First-principles data

| Crystal | Symmetry | Theory | Shear modulus [GPa] | Young's modulus E [GPa] | Poisson's ratio | Calculated density [g cm⁻³] | Incompressibility K [GPa] | A^U | lab value |
|---|---|---|---|---|---|---|---|---|---|
| tetragonal Sc4Ir3Pd | #123 | r²SCAN | 48.6 | 133 | 0.37 | 10.6 | 164 | 2.2 | - |
| Ba2MgAg6Ga | R-3m | r²SCAN | 14.0 | 38.2 | 0.37 | 6.51 | 46.6 | 1.6 | - |
| Rb2MnO4 | Pnma | r2SCAN+U | 14.8 | 37.9 | 0.28 | 3.75 | 28.4 | 0.07 | - |
| Sc6Co5Ru | Immm | r²SCAN | 67.8 | 167 | 0.23 | 5.89 | 105 | 0.09 | - |
| tetragonal GdPdSb2 | #129 | r²SCAN | 30.9 | 81.0 | 0.31 | 8.82 | 71.9 | 0.08 | - |
| tetragonal Y5Mg4In | #123 | r²SCAN | 30.3 | 74.9 | 0.24 | 3.98 | 47.4 | 2.1 | - |
| orthorhombic Ta4BTe8 | #55 | r2SCAN+rVV10 | 29.0 | 65.5 | 0.13 | 8.53 | 25.0 | 1.5 | - |
| tetragonal ThGeS | #139 | r²SCAN | 62.2 | 156 | 0.25 | 8.28 | 105 | 0.02 | ThGeS (tetragonal, P4/nmm): density = 8.32 g/cm³ (powder, directly measured density) |
| tetragonal Cs4TlSbCl12 | #141 | r2SCAN+rVV10 | 8.1 | 20.5 | 0.27 | 3.89 | 14.8 | 0.48 | - |
| tetragonal Mn6ZnGeN2 | #123 | r²SCAN | 64.5 | 162 | 0.25 | 6.54 | 109 | 0.18 | - |
| hexagonal Sc3Au2In3 | #189 | r²SCAN | 43.5 | 113 | 0.29 | 8.60 | 89.3 | 0.47 | - |
| orthorhombic ZrNiSi | #62 | r²SCAN | 108 | 267 | 0.24 | 6.63 | 173 | 0.14 | - |
| rhombohedral BaLa2Mg9 | #166 | r²SCAN | 18.3 | 46.2 | 0.26 | 3.04 | 32.6 | 0.13 | - |
| cubic Ba4AgTa3O12 | #229 | r²SCAN | 65.7 | 171 | 0.30 | 7.93 | 144 | 0.14 | - |
| monoclinic Ge2SbS3 | #11 | r2SCAN+rVV10 | 16.6 | 41.2 | 0.24 | 4.27 | 22.5 | 2.7 | - |
| orthorhombic rubidium tetrathiomolybdate (Rb2MoS4) | #62 | r2SCAN+rVV10 | 10.6 | 26.7 | 0.26 | 3.18 | 18.9 | 0.24 | - |